| formula | space group | case | theory | remark | threshold defect concentration (lowering the lattice thermal conductivity at 300 K by 10%) [cm⁻³] | threshold defect concentration (lowering the lattice thermal conductivity at 300 K by 50%) [cm⁻³] |
|---|---|---|---|---|---|---|
| wurtzite InN | P63mc | Mo on In's site, charge +3, no free-carrier scattering, averaged over directions | PBEsol (partly with r2SCAN force constants) + T-matrix and Boltzmann transport | the same calculation in r2SCAN missed its lab check on dopants that give free carriers; the defect's scattering is probably a little low; the change in the bonds probably reaches beyond the atoms calculated; from a small supercell, whose images affect the defect strongly; the host's gap nearly or wholly closes in this functional | 4.4e+18 | 7.3e+19 |